{"formula": "(di-sec-butylamino)silane adsorbed on α-cristobalite SiO2(101) with 4.9 single silanols per nm²", "case": "coverage 0.61 per nm², intact", "xc": "r²SCAN+rVV10", "shortest hydrogen bond donated by surface O-H groups, H···N distance [Å]": 1.95, "largest adsorption-induced change in Si-N bond length [Å]": 0.028, "largest adsorption-induced change in C-N bond length [Å]": 0.020, "largest adsorption-induced change in Si-H bond length [Å]": -0.012}
{"formula": "tricarbonyl(2,3-dimethylbutadiene)ruthenium adsorbed on Si(100)-(2×1), with one OH and one H on each dimer, and every OH on the same side of the row", "case": "coverage 0.85 per nm², intact", "xc": "r²SCAN+rVV10", "minimum H-bond length, surface O-H···O (H···acceptor distance) [Å]": 2.00, "largest adsorption-induced change in Ru-C bond length [Å]": 0.015}